DFT results

uncovered (111) face of platinum, surface Pt atom (bonded to 9 Pt, and to Si of the adsorbate; 0.1 Å above the adsorbate-free surface's top heavy atom; one of 2 alike) beside reacted SiH3(NiPr2) (split into C6H14NSi (on Pt) and 3 × H (on Pt)), at a coverage of 0.94/nm² / PBEsol ΔSCF on r²SCAN+rVV10 geometries (remark: its lab check passed, but had no case like this; other products may be lower) / core-level Pt 4f7/2 binding energy (from the Fermi level, calibrated to one measured line): 71.27 eV / core-level Pt 4f7/2 binding-energy shift (relative to the substrate's own line): 0.21 eV
hydroxylated (1̄11) face of monoclinic-phase ZrO₂ bearing 4.5 bridging OH groups per square nanometer, Pt atom (bonded to 8 C) of intact adsorbed Pt(MeCp)Me3, at a coverage of 0.75/nm² / HSE06 ΔSCF on r²SCAN+rVV10 geometries (remark: its lab check passed, but had no case like this; its calibration, in a metal, may not carry over; less sure for a transition metal in a compound) / core-level Pt 4f7/2 binding energy (from the vacuum level of the adsorbate-free surface, calibrated to one measured line): 78.38 eV
bare cubic TaN(100), distorted, Pt atom (bonded to 4 C, and to Ta of the surface) of intact adsorbed Pt(MeCp)Me3, coverage 0.65 per nm² / r²SCAN ΔSCF on r²SCAN+rVV10 geometries (remark: its lab check passed, but had no case like this; the thin slab distorts; the surface is metastable, as it has a lower form; partly dissociated, with a bond stretched by over 18%; the slab is probably too thin, so it may be 0.4 eV off; its calibration, in a metal, may not carry over; less sure for a transition metal in a compound) / core-level Pt 4f7/2 binding energy (from the Fermi level, calibrated to one measured line): 73.12 eV
bare GaAs(110), Pt atom (bonded to 4 C, and to As of the surface) of intact adsorbed Pt(MeCp)Me3, coverage 0.74 per nm² / HSE06 ΔSCF on r²SCAN+rVV10 geometries (remark: its lab check passed, but had no case like this; partly dissociated, with a bond stretched by over 18%; its calibration, in a metal, may not carry over; less sure for a transition metal in a compound) / core-level Pt 4f7/2 binding energy (from the vacuum level of the adsorbate-free surface, calibrated to one measured line): 78.32 eV
uncovered (111) face of aluminum, Pt atom (in C8H13Pt; bonded to 7 C, and to Al of the surface) of the adsorbed product of the step Pt(MeCp)Me3 → Pt(MeCp)Me2* + Me*, at a coverage of 0.91/nm² / RPBE ΔSCF on r²SCAN+rVV10 geometries (remark: its lab check passed, but had no case like this; its calibration, in a metal, may not carry over; the product may have lower forms; less sure for a transition metal in a compound) / core-level Pt 4f7/2 binding energy (from the Fermi level, calibrated to one measured line): 72.67 eV